Computed values

Formula, Symmetry, Case, Theory, Result
ZrVSi2, P4/mmm, -, GGA-PBEsol, DOS within ~0.2 eV of EF 0.753 states/eV per atom; ⟨vF⟩ 2.941 10⁵ m/s; shear modulus (VRH average) 36.39 GPa; aggregate Young's modulus Y (VRH) 99.60 GPa; second-order elastic constant C11 175.0 GPa; second-order elastic constant C12 167.9 GPa
cubic Laves phase LaAl2, "Fd-3m, #227", -, r²SCAN, "DOS within ~0.2 eV of EF 0.582 states/eV per atom; Drude ħω_p (rms average over x, y and z) 3.787 eV; product of resistivity and electron mean free path, averaged over directions 16.45 10⁻¹⁶ Ω m²"
cubic ZrC, -, -, AM05, DOS within ~0.2 eV of EF 0.154 states/eV per atom; ⟨vF⟩ 5.602 10⁵ m/s
IrRhCu2, "P3m1, #156", -, GGA-PBEsol, DOS within ~0.2 eV of EF 0.935 states/eV per atom; ⟨vF⟩ 3.676 10⁵ m/s; shear modulus (VRH average) 104.4 GPa; aggregate Young's modulus Y (VRH) 273.4 GPa; second-order elastic constant C11 432.8 GPa; second-order elastic constant C12 180.9 GPa
CsCl-type RuGa, -, -, r²SCAN, "DOS within ~0.2 eV of EF 0.850 states/eV per atom; ⟨vF⟩ 4.975 10⁵ m/s; Drude ħω_p (rms average over x, y and z) 7.588 eV; product of resistivity and electron mean free path, averaged over directions 5.856 10⁻¹⁶ Ω m²"
InTe-II, -, "(111) plane strained biaxially by -3%, remaining dimensions unchanged", r²SCAN, DOS within ~0.2 eV of EF 0.430 states/eV per atom; ⟨vF⟩ 10.41 10⁵ m/s; average of the two in-plane principal stresses (tension taken as positive) -3.553 GPa
B19 TiPt, -, -, TPSS, DOS within ~0.2 eV of EF 0.993 states/eV per atom; ⟨vF⟩ 3.421 10⁵ m/s
hexagonal NiSe, P63/mmc, -, r²SCAN, DOS within ~0.2 eV of EF 0.607 states/eV per atom; ⟨vF⟩ 4.261 10⁵ m/s